DFT results

the reaction (CH3)2NNH2* → N(CH3)2* + NH2* on Rh(111) precovered with 3.0 CH2CHCH2 per nm², 1.01 nm² cell; RPBE//rev-vdW-DF2 (remark: any barrier to entering the layer is left out); transition-state energy referenced to the vapor-phase reactant 1.44 eV
the reaction (CH3)2NNH2* → CH3N(CH2)NH2* + H* on Mo(110) precovered with 1.7 C6H6 per nm², 1.75 nm² cell; RPBE//rev-vdW-DF2 (remark: any barrier to entering the layer is left out); transition-state energy referenced to the vapor-phase reactant 0.53 eV
surface reaction (CH3)2NNH2(ads) → N(CH3)2(ads) + NH2(ads) on NH-covered Ru(0001) (9.8 NH per nm²), lateral cell area: 1.02 nm²; r²SCAN+rVV10//rev-vdW-DF2 (remark: the same calculation in rev-vdW-DF2 missed its lab check on clean surfaces' barriers; the layer rearranges into a higher form than its reference, and a lower one may exist; any barrier to entering the layer is left out); transition-state energy referenced to the vapor-phase reactant -0.13 eV
reaction Ir(C2H4)2(acac)* → Ir(C2H4)(acac)* + C2H4* on Ir(111) precovered with 15.5 Zn per nm², 1.61 nm² cell, acac: acetylacetonate; RPBE//rev-vdW-DF2; transition-state energy referenced to the vapor-phase reactant 1.91 eV